Calculated properties

With r2SCAN meta-GGA, we obtain for a random alloy of Al1.25Y0.75O3 [R-3c] (remark: The cell didn't keep the structure that is given, since its atoms moved up to 1.3 Å from their sites, so its values are those of a distorted form) a mixing energy per atom (ΔE_mix) of 120.5 meV/atom, an interaction parameter Ω of 1.285 eV per shared site, a ρ_calc of 4.48 g/cm^3 and a relative volume deviation from Vegard's law of 4.7 %.